Calculated properties

According to hybrid DFT (HSE06), LaIrPd (Imma) (remark: without LO-TO splitting) has a highest Γ-point phonon frequency of 232 cm^-1. According to rigid-ion Morse (force field), Ba3Ti2O7 (Imm2) (remark: doubtful; without LO-TO splitting) has a highest Γ-point phonon frequency of 696 cm^-1. At the PET-OMat-S (machine-learned potential) level, AlNb4Mo5 (P4/mmm) (remark: without LO-TO splitting) shows a highest Γ-point phonon frequency of 329 cm^-1. According to MACE-MPA-0 (machine-learned potential), LaPt2Zn2 (P4/mmm) (remark: without LO-TO splitting) has a highest Γ-point phonon frequency of 212 cm^-1. At the DFT (LDA) level, KInCl3 (R-3) (remark: without LO-TO splitting) shows a highest Γ-point phonon frequency of 261 cm^-1. According to PET-OMAD-S (machine-learned potential), TiVGe2 (Pmm2) (remark: without LO-TO splitting) has a highest Γ-point phonon frequency of 349 cm^-1. At the DFT (r2SCAN) level, RuCoNi (P3m1) (remark: without LO-TO splitting) shows a highest Γ-point phonon frequency of 289 cm^-1. According to hybrid DFT (HSE06), Ta2Nb7 (C2/m) (remark: without LO-TO splitting) has a highest Γ-point phonon frequency of 192 cm^-1. According to r2SCAN+D3(BJ), SnSSe (P63mc) (remark: without LO-TO splitting) has a highest Γ-point phonon frequency of 331 cm^-1. According to PET-MAD-S 1.6 (machine-learned potential), ScPd5Sb (P4/mmm) (remark: without LO-TO splitting) has a highest Γ-point phonon frequency of 219 cm^-1. At the optB88-vdW level, HfSnS2Se2 (Cm) (remark: without LO-TO splitting) shows a highest Γ-point phonon frequency of 308 cm^-1. At the MACE-MPA-0+D3(BJ) (machine-learned potential) level, C4H12F4O2Se2Sn2 (P-1) (at 8 gigapascals) (remark: without LO-TO splitting) shows a highest Γ-point phonon frequency of 3160 cm^-1.